Calculated properties

formula  system  method  remark  result
2H-WSe2  point defect Re_{W}, 2H polytype, at the measured lattice, charge +1, atom: W with 6 Se at 2.52 to 2.53 Å, 3.3 Å from the defect  r2SCAN ΔSCF  such values missed their lab check, which had only other elements  EB(W 4f) − EB(W 4f, perfect crystal) 0.46 eV; W 4f initial-state CLS vs. defect-free bulk 0.46 eV; final-state relaxation contribution to the W 4f BE shift from the perfect-lattice value 0.00 eV
pristine Mo(110)  MoO2Cl2 adsorbed on a full inhibitor layer of methanethiol (bound by MeSH → CH3S* + ½ H2; 7.8 per nm²), slab cell with a surface area of 1.54 nm²  r2SCAN+rVV10  not checked against measurements; the adsorbed precursor is ionized, so this holds only at about one per cell  adsorption energy for molecular (undissociated) adsorption, negative if favorable -1.19 eV